## K2Th2Se5 (Cmce)
DFT-HSE06 results
calculated band-gap energy: 1.48 eV

## orthorhombic Cu₄LaSi₂(041) surface (Cmmm)
RPBE results
RPBE adsorption energy of NH: -0.28 eV
RPBE adsorption energy of NH₂: -0.17 eV
E_ads(NH) − E_ads(NH₂) (RPBE): -0.11 eV